DFT results

compound	symmetry	lab value	method	result
orthorhombic ZrVB4	No. 71	-	PBEsol	density 5.720 g/cm³; mean distance to the nearest neighbour 1.976 Å; lattice constant a 3.080 Å; lattice constant b 5.314 Å; lattice constant c 6.576 Å; mean distance from Zr to its 12 nearest neighbours 2.425 Å
tetragonal Pb2MoWO8	No. 82	PbMo0.5W0.5O4 (alloy, tungstenian wulfenite (chillagite), I41/a): density 7.5 g/cm³ (single crystal, natural mineral, specific gravity, W:Mo about 1:1)	PBEsol	density 7.710 g/cm³; mean distance to the nearest neighbour 1.923 Å; lattice constant a 5.447 Å; lattice constant c 11.94 Å; mean distance from Mo to its 4 nearest neighbours 1.781 Å; mean distance from W to its 4 nearest neighbours 1.800 Å